First-principles data

According to PBEsol + Landauer transport, the (116)[1-10] symmetric tilt grain boundary in C11b WSi2 (remark: the same calculation in r2SCAN missed its lab check on pure metals' clean boundaries; sensitive to the cell, as the crystal has few channels) has a Sharvin-corrected specific resistance of 3.65 fΩ m², an electron reflection coefficient R (mean) of 37.9 % and a G/A (Landauer) of 0.1038 ×10¹⁵ S/m².
According to PBEsol + Landauer transport, the Os-enriched APB on (2 1 0) with fault vector 1/2[1 -1 1] in CsCl-type OsAl (remark: the same calculation in r2SCAN missed its lab check on pure metals' clean boundaries) has a Sharvin-corrected specific resistance of 1.79 fΩ m², an electron reflection coefficient R (mean) of 70.6 % and a G/A (Landauer) of 0.3956 ×10¹⁵ S/m².
According to r2SCAN + Landauer transport, the Σ59 (7-13)[11-2] symmetric tilt grain boundary in fcc Cu (remark: this method missed its lab check) has a Sharvin-corrected specific resistance of 0.151 fΩ m², an electron reflection coefficient R (mean) of 14.8 % and a G/A (Landauer) of 0.9786 ×10¹⁵ S/m².
According to LAK + Landauer transport, the bcc W(110) / 7 atomic planes of N-terminated rock-salt TiN(111) / bcc Mo(110) junction (listed from the bottom up, matched at 10:9:10 surface cells, strained by up to 1.1%, close-packed rows parallel) (remark: the same calculation in r2SCAN missed its lab check on sharp joins of pure metals; an idealized interface) has a Sharvin-corrected specific resistance of 2.69 fΩ m², a mean reflection coefficient for electrons arriving from the bottom W layer of 63.7 %, an average electron reflection coefficient, incident from the top Mo of 76.4 % and a G/A (Landauer) of 0.2601 ×10¹⁵ S/m².
At the r2SCAN + Landauer transport level, the Σ59 (7-13)[11-2] symmetric tilt grain boundary in rock-salt TiC (remark: this method missed its lab check on pure metals' clean boundaries) shows a Sharvin-corrected specific resistance of 24.5 fΩ m², an electron reflection coefficient R (mean) of 88.7 % and a G/A (Landauer) of 0.03623 ×10¹⁵ S/m².
According to PBEsol + Landauer transport, the fcc Cu(111) / 1 atomic plane of bcc W(110) / fcc Cu(111) junction (layers given from bottom to top, coincidence supercell of 9:7:9 surface cells, strain ≤ 1.7%, close-packed directions rotated by 7° then 7° from one crystal to the next, both leads in the same orientation) (remark: the same calculation in r2SCAN missed its lab check on sharp joins of pure metals; an idealized interface) has a Sharvin-corrected specific resistance of 0.736 fΩ m², an electron reflection coefficient R (mean) of 45.0 % and a G/A (Landauer) of 0.6117 ×10¹⁵ S/m².
According to r2SCAN + Landauer transport, the Σ33 (554)[1-10] symmetric tilt grain boundary in bcc Ta (remark: this method missed its lab check) has a Sharvin-corrected specific resistance of 0.650 fΩ m², an electron reflection coefficient R (mean) of 52.7 % and a G/A (Landauer) of 0.8114 ×10¹⁵ S/m².
At the r2SCAN + Landauer transport level, the Σ41 (540)[001] symmetric tilt grain boundary in CsCl-type IrAl (remark: this method missed its lab check on pure metals' clean boundaries; a lower structure may exist; the boundary changed form in its last relaxation; may not be converged) shows a Sharvin-corrected specific resistance of 4.41 fΩ m², an electron reflection coefficient R (mean) of 57.8 % and a G/A (Landauer) of 0.1308 ×10¹⁵ S/m².
At the LAK + Landauer transport level, the Σ11 (332)[1-10] symmetric tilt grain boundary in fcc Al (remark: the same calculation in r2SCAN missed its lab check) shows a Sharvin-corrected specific resistance of 0.380 fΩ m², an electron reflection coefficient R (mean) of 34.1 % and a G/A (Landauer) of 0.8971 ×10¹⁵ S/m².
At the r2SCAN + Landauer transport level, the Σ25 (534)[11-2] symmetric tilt grain boundary in CsCl-type RhAl (remark: this method missed its lab check on pure metals' clean boundaries) shows a Sharvin-corrected specific resistance of 2.97 fΩ m², an electron reflection coefficient R (mean) of 55.6 % and a G/A (Landauer) of 0.1872 ×10¹⁵ S/m².
At the LAK + Landauer transport level, the Σ11 (113)[1-10] symmetric tilt grain boundary in fcc Ag (remark: the same calculation in r2SCAN missed its lab check) shows a Sharvin-corrected specific resistance of 0.0640 fΩ m², an electron reflection coefficient R (mean) of 5.28 % and a G/A (Landauer) of 0.8255 ×10¹⁵ S/m².
At the LAK + Landauer transport level, the body-centred cubic W(110) / Cl / body-centred cubic W(110) stack with Cl at 3.5 × 10¹⁴ cm⁻² (listed in order from bottom to top, close-packed rows aligned in plane) (remark: the same calculation in r2SCAN missed its lab check on sharp joins of pure metals; an idealized interface; a lower structure may exist) shows a Sharvin-corrected specific resistance of 0.987 fΩ m², an electron reflection coefficient R (mean) of 40.7 % and a G/A (Landauer) of 0.4128 ×10¹⁵ S/m².
According to PBEsol + Landauer transport, the rock-salt TiC(001) / bcc Mo(110) junction (stack order bottom → top, 5:7 coincidence-lattice match, strained by at most 1.5%, twist angle 9° between consecutive crystals' close-packed rows) (remark: the same calculation in r2SCAN missed its lab check on sharp joins of pure metals; an idealized interface) has a Sharvin-corrected specific resistance of 6.29 fΩ m², a mean electron reflection probability 1 − ⟨T⟩, incident from the bottom TiC lead of 59.5 %, an average electron reflection coefficient, incident from the top Mo of 90.3 % and a G/A (Landauer) of 0.1191 ×10¹⁵ S/m².
According to PBEsol + Landauer transport, the asymmetric 45.0° tilt grain boundary about [110], (-2 2 7)/(-5 5 3) in bcc Mo (remark: the same calculation in r2SCAN missed its lab check) has a Sharvin-corrected specific resistance of 1.02 fΩ m², a ⟨R⟩ for electrons impinging from the (-2 2 7) grain of 56.4 %, a ⟨R⟩ for electrons impinging from the (-5 5 3) grain of 56.1 % and a G/A (Landauer) of 0.5496 ×10¹⁵ S/m².
According to PBEsol + Landauer transport, the fcc Rh(111)/S (12.4 atoms/nm²)/fcc Rh(111) interface (sequence given from the bottom, parallel close-packed rows, twinned leads) (remark: the same calculation in r2SCAN missed its lab check on sharp joins of pure metals; an idealized interface; a lower structure may exist) has a Sharvin-corrected specific resistance of 0.998 fΩ m², an electron reflection coefficient R (mean) of 68.4 % and a G/A (Landauer) of 0.6852 ×10¹⁵ S/m².
At the LAK + Landauer transport level, an Ta-terminated rock-salt TaN(111) barrier layer of 11 atomic planes between bcc Mo(110) leads (films in order from the bottom, supercell of 6/5/6 surface cells, strained ≤ 0.9% to match, close-packed rows of each film at 19° then 19° to those of the film below) (remark: the same calculation in r2SCAN missed its lab check on sharp joins of pure metals; an idealized interface) shows a Sharvin-corrected specific resistance of 2.82 fΩ m², an electron reflection coefficient R (mean) of 75.8 % and a G/A (Landauer) of 0.2689 ×10¹⁵ S/m².
According to LAK + Landauer transport, the hcp Ru(0001) / Zr-terminated P6/mmm Zr4Al3(10-10) junction (listed from the bottom up, matched at 14:3 surface cells, strained by up to 2.3%, close-packed rows parallel) (remark: the same calculation in r2SCAN missed its lab check on sharp joins of pure metals; an idealized interface; a lower structure may exist) has a Sharvin-corrected specific resistance of 3.27 fΩ m², a mean reflection coefficient for electrons arriving from the bottom Ru layer of 88.6 %, a mean electron reflection probability, upper Zr4Al3 side of 37.7 % and a G/A (Landauer) of 0.1930 ×10¹⁵ S/m².
At the LAK + Landauer transport level, the interface between fcc Cu(111) and hcp Ru(10-10) (stack order bottom → top, 10:5 coincidence-lattice match, strained by at most 1.8%, twist angle 19° between consecutive crystals' close-packed rows) (remark: the same calculation in r2SCAN missed its lab check; an idealized interface) shows a Sharvin-corrected specific resistance of 1.03 fΩ m², a mean reflection coefficient for electrons arriving from the bottom Cu layer of 50.7 %, an average electron reflection coefficient, incident from the top Ru of 61.9 % and a G/A (Landauer) of 0.5481 ×10¹⁵ S/m².
At the PBEsol + SOC + Landauer transport level, the Σ43 (761)[-111] symmetric tilt grain boundary in fcc Ir (remark: the same calculation in r2SCAN missed its lab check) shows a Sharvin-corrected specific resistance of 0.458 fΩ m², an electron reflection coefficient R (mean) of 46.8 % and a G/A (Landauer) of 1.022 ×10¹⁵ S/m².
According to r2SCAN + Landauer transport, the Σ29 (423)[11-2] symmetric tilt grain boundary in fluorite NiSi2 (remark: this method missed its lab check on pure metals' clean boundaries) has a Sharvin-corrected specific resistance of 3.28 fΩ m², an electron reflection coefficient R (mean) of 64.9 % and a G/A (Landauer) of 0.1977 ×10¹⁵ S/m².
According to r2SCAN + Landauer transport, Mo substituting for Si at the asymmetric 60° grain boundary (-9 3 4)/(-5 -1 20) in C11b MoSi2 (antisite coverage 1.66 atoms/nm², most stable arrangement identified) (remark: this method missed its lab check on pure metals' clean boundaries; a lower structure may exist; sensitive to the cell, as the crystal has few channels) has a Sharvin-corrected specific resistance of 19.7 fΩ m², a ⟨R⟩ for electrons impinging from the (-9 3 4) grain of 69.1 %, a ⟨R⟩ for electrons impinging from the (-5 -1 20) grain of 73.7 % and a G/A (Landauer) of 0.03629 ×10¹⁵ S/m².
At the PBEsol + Landauer transport level, the (1 0 1)//(1 1 -2) asymmetric boundary (90°) in MnP-structured RhSi (remark: the same calculation in r2SCAN missed its lab check on pure metals' clean boundaries; sensitive to the cell, as the crystal has few channels; may not be converged) shows a Sharvin-corrected specific resistance of 6.75 fΩ m², a ⟨R⟩ for electrons impinging from the (1 0 1) grain of 53.1 %, a ⟨R⟩ for electrons impinging from the (1 1 -2) grain of 68.5 % and a G/A (Landauer) of 0.09018 ×10¹⁵ S/m².
According to PBEsol + Landauer transport, the C54 TiSi2(001) / 7 atomic planes of N-terminated rock-salt TiN(111) / hcp Ru(0001) junction (bottom to top, 3:7:9 surface-cell matching, strain up to 2.7%, close-packed rows rotated by 18° then 19° from one crystal to the next, a < b < c) (remark: the same calculation in r2SCAN missed its lab check on sharp joins of pure metals; an idealized interface) has a Sharvin-corrected specific resistance of 3.04 fΩ m², a mean electron reflection probability 1 − ⟨T⟩, incident from the bottom TiSi2 lead of 56.5 %, an average electron reflection coefficient, incident from the top Ru of 86.1 % and a G/A (Landauer) of 0.2348 ×10¹⁵ S/m².
According to PBEsol + Landauer transport, the C54 TiSi2(001) / fcc Rh(111) junction (listed from the bottom up, matched at 1:3 surface cells, strained by up to 1.3%, close-packed rows parallel, with a the shortest axis and c the longest) (remark: the same calculation in r2SCAN missed its lab check on sharp joins of pure metals; an idealized interface) has a Sharvin-corrected specific resistance of 1.34 fΩ m², a mean electron reflection probability 1 − ⟨T⟩, incident from the bottom TiSi2 lead of 26.3 %, an average electron reflection coefficient, incident from the top Rh of 81.5 % and a G/A (Landauer) of 0.4020 ×10¹⁵ S/m².
At the LAK + Landauer transport level, the F-decorated interface (11.5 F/nm²) between two L1_2-phase Al3Sc(111) crystals (sequence given from the bottom, parallel close-packed rows, twinned leads) (remark: the same calculation in r2SCAN missed its lab check on sharp joins of pure metals; an idealized interface; a lower structure may exist) shows a Sharvin-corrected specific resistance of 3.66 fΩ m², an electron reflection coefficient R (mean) of 66.4 % and a G/A (Landauer) of 0.1813 ×10¹⁵ S/m².
At the LAK + Landauer transport level, the (0001) twin boundary in WC-type WC (remark: the same calculation in r2SCAN missed its lab check on pure metals' clean boundaries; sensitive to the cell, as the crystal has few channels) shows a Sharvin-corrected specific resistance of 12.7 fΩ m², an electron reflection coefficient R (mean) of 70.7 % and a G/A (Landauer) of 0.05584 ×10¹⁵ S/m².
According to r2SCAN + Landauer transport, the Mo(110)/4 ML Ti(0001)/Mo(110) (bcc/hcp/bcc) stack (bottom layer first, 15, 14 and 15 surface cells matched in that order, strain at most 0.9%, close-packed rows parallel) (remark: this method missed its lab check on sharp joins of pure metals; an idealized interface) has a Sharvin-corrected specific resistance of 2.58 fΩ m², an electron reflection coefficient R (mean) of 74.8 % and a G/A (Landauer) of 0.2898 ×10¹⁵ S/m².
According to LAK + Landauer transport, the W2N (fcc metal with ordered N in half of its octahedral holes)(001) / fcc Ir(111) junction (listed from the bottom up, matched at 5:15 surface cells, strained by up to 2.1%, each crystal's close-packed rows turned from the last one's by 4°) (remark: the same calculation in r2SCAN missed its lab check on sharp joins of pure metals; an idealized interface; may not be converged; a lower structure may exist) has a Sharvin-corrected specific resistance of 2.41 fΩ m², a mean electron reflection probability 1 − ⟨T⟩, incident from the bottom W2N lead of 57.7 %, an average electron reflection coefficient, incident from the top Ir of 84.5 % and a G/A (Landauer) of 0.2952 ×10¹⁵ S/m².
According to PBEsol + Landauer transport, the CsCl-type RuAl(110) / L12 Al3Sc(111) junction (listed from the bottom up, matched at 12:5 surface cells, strained by up to 1.6%, each crystal's close-packed rows turned from the last one's by 19°) (remark: the same calculation in r2SCAN missed its lab check on sharp joins of pure metals; an idealized interface) has a Sharvin-corrected specific resistance of 1.98 fΩ m², a mean electron reflection probability 1 − ⟨T⟩, incident from the bottom RuAl lead of 77.5 %, a mean electron reflection probability, upper Al3Sc side of 43.9 % and a G/A (Landauer) of 0.3064 ×10¹⁵ S/m².
At the r2SCAN + Landauer transport level, the asymmetric 33.6° grain boundary (-2 -13 5)/(-3 -3 2) (Σ33) in bcc Nb (remark: this method missed its lab check; a form of nearly equal energy has another resistance) shows a Sharvin-corrected specific resistance of 0.569 fΩ m², a ⟨R⟩ for electrons impinging from the (-2 -13 5) grain of 52.2 %, a ⟨R⟩ for electrons impinging from the (-3 -3 2) grain of 51.4 % and a G/A (Landauer) of 0.9106 ×10¹⁵ S/m².
At the PBEsol + SOC + Landauer transport level, the bcc Mo(110) / P-3m1 Pt2Al3(11-20) junction (stack order bottom → top, 11:2 coincidence-lattice match, strained by at most 0.6%, twist angle 9° between consecutive crystals' close-packed rows) (remark: the same calculation in r2SCAN missed its lab check on sharp joins of pure metals; an idealized interface) shows a Sharvin-corrected specific resistance of 2.31 fΩ m², a mean reflection coefficient for electrons arriving from the bottom Mo layer of 77.7 %, a mean electron reflection probability, upper Pt2Al3 side of 44.3 % and a G/A (Landauer) of 0.2639 ×10¹⁵ S/m².
According to r2SCAN + Landauer transport, the Σ3 [1-10] asymmetric tilt grain boundary joining (55-1) and (117) grain faces in CsCl-type RuAl (remark: this method missed its lab check on pure metals' clean boundaries) has a Sharvin-corrected specific resistance of 1.53 fΩ m², a ⟨R⟩ for electrons impinging from the (55-1) grain of 68.1 %, a ⟨R⟩ for electrons impinging from the (117) grain of 65.8 % and a G/A (Landauer) of 0.4385 ×10¹⁵ S/m².